Simulation summary

Crystal & Symmetry & Functional & Average DOS within approximately ±0.2 eV of the Fermi level [states/eV per atom] \\
\hline
Zr2TiCu & P42/mmc & MS-B86bl & 1.254 \\